Calculations on Ni5Cu2Au2 in Immm (-1% biaxial strain in the (001) plane) with DFT-PBEsol yield a longest distance from Ni to its first shell of neighbours of 2.715 Å and a strain normal to the (001) plane of 1.022 %.

Calculations on Al3Cu2HfNiSc2 in Amm2, No. 38 with DFT-r2SCAN yield a longest distance from Ni to its first shell of neighbours of 2.785 Å.

With DFT-r2SCAN, we obtain for CoNi2Ta in Amm2, No. 38 (+1.5% biaxial strain in the (001) plane) a longest distance from Ni to its first shell of neighbours of 2.774 Å and a strain normal to the (001) plane of -1.163 %.

With DFT-r2SCAN, we obtain for ordered TiNiSi0.5Ge0.5 in P21/m, No. 11 (at 8 GPa) a longest distance from Ni to its first shell of neighbours of 2.938 Å and a change in volume of -4.032 %.

With DFT-PBEsol, we obtain for Co2Pt2Ni3 in C2/m (+2.4% uniaxial strain along [010]) a longest distance from Ni to its first shell of neighbours of 2.617 Å and a mean transverse strain of -0.860 %.

With DFT-r2SCAN, we obtain for Cu6Ni in C2/m, No. 12 (+0.75% uniaxial strain along [010]) a longest distance from Ni to its first shell of neighbours of 2.536 Å and a mean transverse strain of -0.269 %.

With DFT-r2SCAN, we obtain for InNi2 in Cmcm, No. 63 (-1.5% uniaxial strain along [100]) a longest distance from Ni to its first shell of neighbours of 2.887 Å and a mean transverse strain of 0.672 %.

With DFT-r2SCAN, we obtain for Co2Fe4Ni3Pt in Amm2, No. 38 (at 9 GPa) a longest distance from Ni to its first shell of neighbours of 2.579 Å and a change in volume of -4.319 %.

Calculations on NiPt3Te4 in Fmmm (+1% biaxial strain in the (001) plane) with DFT-r2SCAN yield a longest distance from Ni to its first shell of neighbours of 2.514 Å and a strain normal to the (001) plane of -0.816 %.

With DFT-PBEsol, we obtain for Fe3Ni in P2/m, No. 10 (+1% uniaxial strain along [100]) a longest distance from Ni to its first shell of neighbours of 2.447 Å and a mean transverse strain of -0.182 %.

With DFT-r2SCAN, we obtain for nickel trialuminide (NiAl3) in Pmmm, No. 47 (-0.8% biaxial strain in the (001) plane) a longest distance from Ni to its first shell of neighbours of 2.763 Å and a strain normal to the (001) plane of 1.496 %.

Calculations on CoFeNi10Pd4 in C2/m, No. 12 (+0.5% uniaxial strain along [010]) with DFT-PBEsol yield a longest distance from Ni to its first shell of neighbours of 2.625 Å and a mean transverse strain of -0.169 %.